Simulation summary

When Sr11In3Al4 [Fm-3m, #225] is calculated with r2SCAN, the formation energy is -0.3 eV per atom.
When ScPt2Sn [Fm-3m] is calculated with r2SCAN, the formation energy is -0.9 eV per atom.
We ran r2SCAN on NaLaTi2O6 [Pmn2_1, #31] and found that its formation energy is -3.3 eV per atom.
We ran r2SCAN on TlPuO3(SeO3) [P1, #1] and found that its formation energy is -1.6 eV per atom.
When ZrAs2O7 [P2_1/c, #14] is calculated with r2SCAN, the formation energy is -2.1 eV per atom.
We ran r2SCAN on MgNi2Si2 [Cmcm, #63] and found that its formation energy is -0.4 eV per atom.
When Ti2Ta3Al3 [Pmmm, #47] is calculated with r2SCAN, the formation energy is -0.3 eV per atom.
We ran r²SCAN+rVV10 on Tl2Cr2TiSe6 [C2/m, #12] and found that its formation energy is -0.9 eV per atom.
We ran r2SCAN on WRu5Si4 [P4/mmm, #123] and found that its formation energy is -0.5 eV per atom.
We ran r2SCAN on ZrW2 [Fd-3m] and found that its formation energy is -0.1 eV per atom.
When Ba2ScAs2 [Ibam, #72] is calculated with r²SCAN+rVV10, the formation energy is -1.3 eV per atom.
When MgGaF6 [Fm-3m, #225] is calculated with r2SCAN, the formation energy is -2.8 eV per atom.